DFT results

According to BEEF-vdW, a (110)-oriented surface of ScFeIrRh (F-43m) (4.4 Å film) has a work function of 4.05 eV.

According to r2SCAN meta-GGA, a (100)-oriented surface of LaGa3Al (I4mm) (11.2 Å film) has a work function of 3.86 eV.

At the HISS level, a (010) surface slab of Sc2Ni2Zn (about 8 Å thick (on the ordered crystal's own axes), with Co for the outermost Ni) shows a work function of 3.59 eV.

At the r2SCAN meta-GGA level, a (110)-oriented surface of CrFeSi (F-43m) (9.4 Å film) shows a work function of 4.62 eV.

According to r2SCAN meta-GGA, a (100)-oriented surface of RuIr4 (I4/m) (12.1 Å film) has a work function of 5.10 eV.

At the r2SCAN meta-GGA level, the (110) surface of TiTaWAl (F-43m) (6.7 Å film) shows a work function of 4.64 eV.

According to r2SCAN meta-GGA, the (101) surface of ScZr2Ni2 (P4/mbm) (10.4 Å film) has a work function of 3.49 eV.

At the r2SCAN meta-GGA level, a (110) surface slab of NiAlP (about 12 Å thick (on the ordered crystal's own axes)) shows a work function of 4.41 eV.

At the r2SCAN meta-GGA level, a (010)-oriented surface of InGa2P2Sb (Imm2) (6.2 Å film) (remark: doubtful) shows a work function of 4.72 eV.

At the HISS level, a (010)-oriented surface of Mg4La2PtPd (Amm2) (8.5 Å film) shows a work function of 3.25 eV.

According to r2SCAN meta-GGA, a (11-20)-oriented surface of HfCuZn (P-6m2) (12.8 Å film) has a work function of 4.52 eV.

At the r2SCAN meta-GGA level, a (110)-oriented surface of Au2Al (Fm-3m) (4.2 Å film) (remark: doubtful) shows a work function of 4.70 eV.

According to DFT (PBEsol), a (100) surface slab of Fe5Rh (about 13 Å thick, with Ni for the outermost Fe) has a work function of 4.72 eV.

At the BEEF-vdW level, a (010)-oriented surface of NiPS (Pca21) (11.0 Å film) shows a work function of 5.33 eV.

At the DFT (PBEsol) level, a (100) surface slab of ScPd5Ag2 (about 8 Å thick ({110} on the underlying tetragonal axes), with Au for the outermost Ag) shows a work function of 4.81 eV.

At the DFT (PBEsol) level, a (001)-oriented surface of WPt3Ni (C2/c) (8.8 Å film) shows a work function of 5.45 eV.

According to r2SCAN meta-GGA, a (100) surface slab of ZrIrSi (about 13 Å thick, with Ge for the outermost Si) has a work function of 4.70 eV.

At the r2SCAN+D4+SOC level, a (100)-oriented surface of Ag3Te (I4/mmm) (10.7 Å film) shows a work function of 4.28 eV.

According to DFT (PBEsol), the (001) surface of Pt6Pd5Ga (Immm) (11.7 Å film) has a work function of 5.42 eV.

According to r2SCAN meta-GGA, P substituting for S (next to 1 Mo and 2 Nb) in a sheet of NbMoS2Se2 (1 in 12) (remark: doubtful) has a work function of 5.66 eV.

At the r2SCAN meta-GGA level, a (0001)-oriented surface of MoPt3Ni3 (P63/m) (8.6 Å film) shows a work function of 5.34 eV.

According to r2SCAN+rVV10, a (001)-oriented surface of Hf4NbN4 (I4/m) (9.1 Å film) has a work function of 3.02 eV.

At the r2SCAN+rVV10 level, a (100)-oriented surface of W2RuNi (I4/mmm) (7.6 Å film) shows a work function of 4.71 eV.

At the HSE06 hybrid DFT level, the (11-20) surface of MgV4AlC2 (P-6m2) (5.8 Å film) shows a work function of 3.51 eV.

According to r2SCAN meta-GGA, a (101) surface slab of Pt4Au (about 10 Å thick ({531} on the underlying cubic axes), with Ni for the outermost Pt) (remark: doubtful) has a work function of 4.83 eV.

According to DFT (PBEsol), a (11-20)-oriented surface of NbAuAl (P63/mmc) (4.4 Å film) has a work function of 4.79 eV.

According to DFT (PBEsol), the (010) surface of Sr2Cu (C2/m) (8.6 Å film) has a work function of 2.77 eV.

According to v2-sregTM, a (110)-oriented surface of TiAuAl (I4mm) (8.3 Å film) has a work function of 4.39 eV.

At the DFT (PBEsol) level, the (110) surface of Y2ZnIn (P4/mmm) (5.1 Å film) shows a work function of 3.51 eV.

At the r2SCAN meta-GGA level, a neutral vacant Se site (VSe) in a sheet of Nb3Se2 (45-atom cell) shows a work function of 4.03 eV.

At the r2SCAN meta-GGA level, a (0001)-oriented surface of Au3Cu3Ga (P63/m) (11.2 Å film) shows a work function of 5.03 eV.

At the DFT (PBEsol) level, a (010)-oriented surface of HfZrVN3 (Imm2) (4.4 Å film) shows a work function of 2.71 eV.